compound & symmetry & system & theory & remark & result \\
\hline
α-MoSi2 & I4/mmm, #139 & Ga_Mo & r2SCAN meta-GGA & not checked against measurements & defect relaxation volume 5.1 Å^3; dE_f/dε for biaxial strain in the (001) plane, tension positive -220 meV/%; ∂E_form/∂ε for [100] uniaxial loading with free lateral relaxation, tensile strain positive -84 meV/% \\
TiN & Fm-3m, #225 & boron trapped by the nitrogen vacancy, B in 6-fold Ti coordination & r2SCAN meta-GGA & rough, from a coarse k-mesh & defect relaxation volume 3.6 Å^3 \\
alpha-Al2O3 & R-3c & Rh on Al's site, in its lowest form at each charge & r2SCAN meta-GGA & not checked against measurements & relaxation volume in charge state +1 with the Fermi level at the valence band maximum 5.7 Å^3; relaxation volume for q = +1, E_F at the CBM 13.7 Å^3 \\
Ge & Fd-3m, #227 & Sb substituting for Ge at the (111) coherent twin boundary, 0 charge state, its own carrier present, heavy-doping regime & r2SCAN (VASP) & - & relaxation volume far from the fault 18.3 Å^3 \\
bixbyite In2O3 & Ia-3 & Os on In's site, in its lowest form at each charge & HSE06 hybrid DFT & not checked against measurements & relaxation volume in charge state +2 with the Fermi level at the valence band maximum -3.3 Å^3; relaxation volume for q = +2, E_F at the CBM 8.6 Å^3 \\
body-centered cubic W & - & Cr_W & RPBE & the same calculation in PBEsol missed its lab check & defect relaxation volume -3.7 Å^3; dE_f/dε for biaxial strain in the (110) plane, tension positive 81 meV/%; ∂E_form/∂ε for [100] uniaxial loading with free lateral relaxation, tensile strain positive 31 meV/% \\
Cu & Fm-3m, #225 & O_i, ground-state configuration, O adjacent to 6 Cu & r2SCAN meta-GGA & rough, from a coarse k-mesh & defect relaxation volume 11.5 Å^3 \\
fluorite-type CoSi2 & - & V_Co-Pt_Co, at the global minimum of its migration energy profile & RPBE & a rival form or path lies close; not checked against measurements & defect relaxation volume 3.9 Å^3 \\